With SevenNet-l3i5 (machine-learned potential), we obtain for KB3C5 (Amm2) (remark: without LO-TO splitting) a highest zone-center phonon of 1352 cm⁻¹.